Calculated properties

[GGA-PBEsol] AgRuF6 in R-3, No. 148, +2.4% uniaxial strain along [0001] (remark: doubtful): effective mass of electrons = 1.48 m_e